Computed values

compound	space group	system	theory	remark	result
Nb5V	C2/m, no. 12	-	PET-MAD-S 1.6 (machine-learned potential)	-	bulk modulus 123 GPa
SnTiNb2S8	Cm	sheet, 2 layers	r2SCAN+D3(BJ)	-	cleaving energy 0.43 J m-2
V2Ti2O7 (010) surface	P-1, no. 2	5.0 Å film	GGA-PBEsol	-	net spin moment 0.36 μ_B/atom
Zr2ZnPd8Ag	I4mm, no. 107	far pair	MACE-MPA-0 (machine-learned potential)	doubtful: the result may have an error that comes from the set-up or the analysis	energy of the pair relative to the two isolated defects -0.951 eV